Computed values

At the rSCAN level, ordered Zn0.25Hg0.75Se [R3m] (remark: doubtful: it includes the strain energy of another functional's geometry) shows a formation energy of -0.37 eV/atom.
According to DFT-r2SCAN, LaSc2N [R-3m] has a formation energy of -0.97 eV/atom.
At the DFT-PBEsol level, AgLi3Ru2Sc6 [I4mm] shows a formation energy of -0.21 eV/atom.
According to GAM, AlPSiS [P3m1] (remark: doubtful: it includes the strain energy of another functional's geometry) has a formation energy of -0.18 eV/atom.
According to DFT-r2SCAN, PdCa2 [I4/mcm] has a formation energy of -0.51 eV/atom.
According to mBEEF, WCaS4 [I41/a] has a formation energy of -0.99 eV/atom.
At the DFT-HSE06 level, Sn4NiRu [R-3m] shows a formation energy of -0.18 eV/atom.
At the TPSS level, In6BiSb2Te2Se [C2/m] (remark: doubtful: it includes the strain energy of another functional's geometry) shows a formation energy of -0.17 eV/atom.
According to MACE-MPA-0 (machine-learned potential), VTiGe [I4/mmm] has a formation energy of -0.57 eV/atom.
According to DFT-r2SCAN, Ge4S2SeTe [R3m] (remark: doubtful: it includes the strain energy of another functional's geometry) has a formation energy of -0.08 eV/atom.
According to DFT (LDA), Zn4MgS4Te [R3m] (remark: doubtful: it includes the strain energy of another functional's geometry) has a formation energy of -0.86 eV/atom.
According to rev-vdW-DF2, IrTeBr [P3m1] has a formation energy of -0.31 eV/atom.